At the LDA level, AbA-BcB-CaC-AbA stacked 4-layer MoS₂ (site order bottom to top, uppercase = anion, symmetric double-gate doping, Tel = 300 K, fixed ions) (remark: not checked against measurements; rough if the carriers fill a light pocket) shows a Fermi level relative to the valence band maximum at a hole density of 3×10¹³ cm⁻² of -96 meV, a Fermi level relative to the valence band maximum at a hole density of 1×10¹³ cm⁻² of -23 meV, a Fermi level relative to the valence band maximum at a hole density of 0.3×10¹³ cm⁻² of 21 meV, a Fermi level relative to the conduction band minimum at an electron density of 0.3×10¹³ cm⁻² of -70 meV, a Fermi level relative to the conduction band minimum at an electron density of 1×10¹³ cm⁻² of -37 meV and a Fermi level relative to the conduction band minimum at an electron density of 3×10¹³ cm⁻² of -3 meV. According to r²SCAN+rVV10, a 3-layer stack of H-MoTe2 in AbA BcB AbA stacking (sites lettered from the bottom, anions in capitals, doped by two symmetric gates, carriers at 300 K, atoms held fixed) (remark: not checked against measurements; rough if the carriers fill a light pocket) has a Fermi level relative to the valence band maximum at a hole density of 3×10¹³ cm⁻² of -10 meV, a Fermi level relative to the valence band maximum at a hole density of 1×10¹³ cm⁻² of 20 meV, a Fermi level relative to the valence band maximum at a hole density of 0.3×10¹³ cm⁻² of 54 meV, a Fermi level relative to the conduction band minimum at an electron density of 0.3×10¹³ cm⁻² of -86 meV, a Fermi level relative to the conduction band minimum at an electron density of 1×10¹³ cm⁻² of -52 meV and a Fermi level relative to the conduction band minimum at an electron density of 3×10¹³ cm⁻² of -14 meV. According to LDA, a vertical heterostructure of anti-aligned WSe₂ (bottom, AbA) and MoSe₂ (top, BaB) monolayers (registry given bottom first, anions in caps, strained to a shared lattice constant a, symmetric dual-gate FET doping, electronic T = 300 K, frozen ions) (remark: not checked against measurements; rough if the carriers fill a light pocket) has a Fermi level relative to the valence band maximum at a hole density of 3×10¹³ cm⁻² of -52 meV, a Fermi level relative to the valence band maximum at a hole density of 1×10¹³ cm⁻² of 0 meV, a Fermi level relative to the valence band maximum at a hole density of 0.3×10¹³ cm⁻² of 38 meV, a Fermi level relative to the conduction band minimum at an electron density of 0.3×10¹³ cm⁻² of -66 meV, a Fermi level relative to the conduction band minimum at an electron density of 1×10¹³ cm⁻² of -32 meV and a Fermi level relative to the conduction band minimum at an electron density of 3×10¹³ cm⁻² of 3 meV. According to LDA, a 3-layer stack of WS2 in AbA CaC AbA stacking (sites lettered from the bottom, anions in capitals, doped by two symmetric gates, carriers at 300 K, atoms held fixed) (remark: not checked against measurements; rough if the carriers fill a light pocket) has a Fermi level relative to the valence band maximum at a hole density of 3×10¹³ cm⁻² of -100 meV, a Fermi level relative to the valence band maximum at a hole density of 1×10¹³ cm⁻² of -24 meV, a Fermi level relative to the valence band maximum at a hole density of 0.3×10¹³ cm⁻² of 20 meV, a Fermi level relative to the conduction band minimum at an electron density of 0.3×10¹³ cm⁻² of -72 meV, a Fermi level relative to the conduction band minimum at an electron density of 1×10¹³ cm⁻² of -39 meV and a Fermi level relative to the conduction band minimum at an electron density of 3×10¹³ cm⁻² of -3 meV. According to rev-vdW-DF2, a 4-layer stack of InSe in AbbA BccB CaaC AbbA stacking (site order bottom to top, uppercase = anion, symmetric double-gate doping, Tel = 300 K, fixed ions) (remark: not checked against measurements; rough if the carriers fill a light pocket) has a Fermi level relative to the valence band maximum at a hole density of 3×10¹³ cm⁻² of 7 meV, a Fermi level relative to the valence band maximum at a hole density of 1×10¹³ cm⁻² of 45 meV, a Fermi level relative to the valence band maximum at a hole density of 0.3×10¹³ cm⁻² of 78 meV, a Fermi level relative to the conduction band minimum at an electron density of 0.3×10¹³ cm⁻² of 71 meV, a Fermi level relative to the conduction band minimum at an electron density of 1×10¹³ cm⁻² of 152 meV and a Fermi level relative to the conduction band minimum at an electron density of 3×10¹³ cm⁻² of 404 meV. At the rev-vdW-DF2 level, a 3-layer stack of BN in Ab Bc Ca stacking (site order bottom to top, uppercase = anion, symmetric double-gate doping, Tel = 300 K, fixed ions) (remark: not checked against measurements; rough if the carriers fill a light pocket) shows a Fermi level relative to the valence band maximum at a hole density of 3×10¹³ cm⁻² of 0 meV, a Fermi level relative to the valence band maximum at a hole density of 1×10¹³ cm⁻² of 26 meV and a Fermi level relative to the valence band maximum at a hole density of 0.3×10¹³ cm⁻² of 54 meV. At the rev-vdW-DF2 level, a bilayer of WSSe (Se-W-S from the bottom) on WSSe (S-W-Se from the bottom) in AbA BcB stacking (sites lettered from the bottom, anions in capitals, doped by two symmetric gates, carriers at 300 K, atoms held fixed) (remark: not checked against measurements; rough if the carriers fill a light pocket) shows a Fermi level relative to the valence band maximum at a hole density of 3×10¹³ cm⁻² of -46 meV, a Fermi level relative to the valence band maximum at a hole density of 1×10¹³ cm⁻² of 3 meV, a Fermi level relative to the valence band maximum at a hole density of 0.3×10¹³ cm⁻² of 41 meV, a Fermi level relative to the conduction band minimum at an electron density of 0.3×10¹³ cm⁻² of -73 meV, a Fermi level relative to the conduction band minimum at an electron density of 1×10¹³ cm⁻² of -40 meV and a Fermi level relative to the conduction band minimum at an electron density of 3×10¹³ cm⁻² of -5 meV. At the r²SCAN+rVV10 level, a parallel bilayer of WSe2 in AbA BcB stacking (sites lettered from the bottom, anions in capitals, doped by two symmetric gates, carriers at 300 K, atoms held fixed) (remark: not checked against measurements; rough if the carriers fill a light pocket) shows a Fermi level relative to the valence band maximum at a hole density of 3×10¹³ cm⁻² of -55 meV, a Fermi level relative to the valence band maximum at a hole density of 1×10¹³ cm⁻² of -3 meV, a Fermi level relative to the valence band maximum at a hole density of 0.3×10¹³ cm⁻² of 36 meV, a Fermi level relative to the conduction band minimum at an electron density of 0.3×10¹³ cm⁻² of -74 meV, a Fermi level relative to the conduction band minimum at an electron density of 1×10¹³ cm⁻² of -41 meV and a Fermi level relative to the conduction band minimum at an electron density of 3×10¹³ cm⁻² of -5 meV.